First-principles data

hydroxylated wz-ZnO(0001) (5.6 μ-OH nm⁻²), surface Zn atom (bonded to 3 O, and to O of the adsorbate; 1.4 Å below the adsorbate-free surface's top heavy atom) beside the adsorbed product of the step O-SnMe(NMe2)2* + H2O → O-SnMe(NMe2)(OH)* + HNMe2 (earlier: SnMe(NMe2)3 binds at O-H and loses NMe2 as HNMe2), adsorbed at a surface density of 0.92 × 10¹⁴ per cm²
functional: PBEsol ΔSCF on r2SCAN+rVV10 geometries
remark: its lab check passed, but had no case like this; the slab has an unscreened polarization field; the slab's own field lowers the top's lines by roughly 0.2 eV against the substrate's; its calibration, in a metal, may not carry over; the product may have lower forms
Zn 2p3/2 binding energy (referenced to the vacuum level of the adsorbate-free surface, calibrated to one measured line): 1024.14 eV